First-principles data

Crystal & Space group & Theory & Calculated band gap [eV] \\
\hline
Lu$_{3}$GeNb$_{3}$WO$_{16}$ & P1 & r2SCANh & 2.54 \\